Computed values

Sr2MnO4 in I4/mmm by PBE+U → highest spin moment of any atom 2.555 Bohr magnetons; vs expt.: ordered moment = 2.42 μB (K2NiF4 type, for Mn, along c, neutron diffraction)
K2Co6O7 in Pnnm by DFT-r2SCAN → highest spin moment of any atom 2.540 Bohr magnetons
Ce2ScLuO6 in P3m1 by HSEsol → highest spin moment of any atom 0.972 Bohr magnetons
MnFeSiO4 in P2_12_12_1 by DFT-r2SCAN → highest spin moment of any atom 4.540 Bohr magnetons
Ba3Fe2O5 in Immm by PBE+U → highest spin moment of any atom 3.690 Bohr magnetons
NiO in R-3m by DFT-PBEsol → highest spin moment of any atom 1.300 Bohr magnetons; vs expt.: ordered moment = 2 μB (rhombohedral, for Ni, neutron diffraction)
CuFeF3 in P2_1/c by PBE+U → highest spin moment of any atom 3.780 Bohr magnetons
Sr2Mg2CoF10 in C2/m by PBE+U → highest spin moment of any atom 2.790 Bohr magnetons
K2VSi2O7 in C2/c by DFT-r2SCAN → highest spin moment of any atom 1.000 Bohr magnetons
LaNiCu12 in Fm-3c by DFT-PBE → highest spin moment of any atom 0.000 Bohr magnetons
Ca4Ga2Mn2O11 in P4/mmm by HSEsol (remark: not the ground state) → highest spin moment of any atom 2.484 Bohr magnetons
KLi2CrO3 in Pnma by PBE+U → highest spin moment of any atom 3.030 Bohr magnetons